[LDA] SiC3O8 (C2): mean electron mass = 1.42 m_e
[HSE06] Ga2B2P3Sb (R3m) (remark: doubtful): mean electron mass = 0.34 m_e
[PBEsol] Na2RbSbSeS3 (Cm) (remark: doubtful): mean electron mass = 0.88 m_e
[r2SCAN] Al2Ga2In2Sb5As (P1): mean electron mass = 0.05 m_e
[SG4] CsRb2KF4 (Imm2): mean electron mass = 0.55 m_e
[LMBJ] Mg2SiGeN4 (Pc): mean electron mass = 0.36 m_e
[r2SCAN] ZnSnSe2 (Cm): mean electron mass = 0.68 m_e
[OFR2] K2O (P42/mnm): mean electron mass = 0.36 m_e
[optPBE-vdW] Au2N2C2SO (Pm): mean electron mass = 0.83 m_e
[HISS] AlGaZn3S6 (R3m): mean electron mass = 0.29 m_e
[PBEsol+D3] KRb3Se2 (P-4m2): mean electron mass = 0.30 m_e
[PBEsol+U] PtHgF6 (R-3): mean electron mass = 2.41 m_e